hydroxylated hexagonal La2O3(0001), with 10.0 OH per nm², reaction OH* + phenol → OPh* + H2O (surface group's replacement), 1.20 nm² cell
functional: transition-state theory on HSE06-D3(BJ)//r2SCAN+rVV10
remark: not checked against measurements; a barrierless path may exist; a higher saddle may lie on the way; the product isn't quite the equation's; the products lie above the transition state; the saddle covers only a later part of the step
log10(k/s⁻¹) from an intermediate at 100 °C: 11.4
log10(k/s⁻¹) from an intermediate at 200 °C: 11.6
log10(k/s⁻¹) from an intermediate at 300 °C: 11.7
log10(k/s⁻¹) from an intermediate at 400 °C: 11.7

amorphous SiO₂ with an OH coverage of 4.1 nm⁻², etch step (*O)Si(OH)3 + H2O(g) + H2O(g) → *OH + H2O(g) + Si(OH)4(g) (H2O breaking the last Si-O back bond, with a second H2O as the proton's relay; once the site has reacted with 1 H2O), at a site where one Si atom starts bonded to O at 1.61, O at 1.62, O at 1.63, O at 1.64 Å, 1.45 nm² cell
functional: transition-state theory on RPBE//r2SCAN+rVV10
remark: r2SCAN+rVV10 missed its lab check on barriers; a higher saddle may lie on the way; one patch of a glass that a learned potential made; one site of one small amorphous model; the surface is metastable, as it has a lower form
log10 of the unimolecular rate constant in s⁻¹ at 25 °C, adsorbed state to transition state: -23.3
log10 of the unimolecular rate constant in s⁻¹ at 250 °C, adsorbed state to transition state: -8.4